Calculated properties

Q: What does LDA give for MnCrAlB2 in C2/m (remark: doubtful: it includes the strain energy of another functional's geometry)?
A: The energy of mixing ΔE$_{mix}$ (reference states: Mn$_{2}$AlB$_{2}$ and Cr$_{2}$AlB$_{2}$, both in space group Cmmm) is -10.89 meV/atom.